Computed values

V2MoRe (space group Fm-3m), (111) surface by r²SCAN -> surface energy γ 3.5 J/m^2
CuGaTeS (space group I212121, orthorhombic), (101) surface plane by r²SCAN -> surface energy γ 0.3 J/m^2
Zr2RhAu3 (space group P4/mmm), (110) surface by r²SCAN -> surface energy γ 1.1 J/m^2
Ti5N2 (space group C2/c), (310) surface by r²SCAN -> surface energy γ 2.5 J/m^2
Rb2AgIn7 (space group P-4m2, tetragonal), (201) surface plane by r²SCAN -> surface energy γ 0.5 J/m^2
Hf2Ta2C3 (space group C2/m, monoclinic), (001) surface plane by r²SCAN -> surface energy γ 2.5 J/m^2
NaAu2Zn9 (space group I41/amd, tetragonal), (110) surface plane by r²SCAN -> surface energy γ 0.8 J/m^2
Sc4NiCuSi6 (space group Fmm2, orthorhombic), (102) surface plane, spin-restricted by r²SCAN -> surface energy γ 1.4 J/m^2
ZrMoO4 (space group P2/c, monoclinic), (11-1) surface plane by r2SCAN+U+rVV10 -> surface energy γ 1.4 J/m^2
Mo2O3 (space group P4/mbm, tetragonal), (210) surface plane by r²SCAN -> surface energy γ 0.6 J/m^2
Mg4TiN4 (space group P-1, triclinic), (010) surface plane by r²SCAN -> surface energy γ 1.6 J/m^2
La4As3 (space group I-43d), (100) surface by r²SCAN -> surface energy γ 0.9 J/m^2
Cu2BeSiTe4 (space group I-42m, tetragonal), (102) surface plane by r²SCAN -> surface energy γ 0.4 J/m^2
ordered Mg0.75Zn0.25Se (space group Pmn21, orthorhombic), (230) surface plane by r2SCAN+rVV10 -> surface energy γ 0.6 J/m^2
Ti4VAl2CN2 (space group R3m, rhombohedral), (0001) surface plane by r²SCAN -> surface energy γ 2.5 J/m^2
Ba4CoO6 (space group R-3c, rhombohedral), (11-20) surface plane, spin-restricted by r2SCAN+rVV10 -> surface energy γ 0.9 J/m^2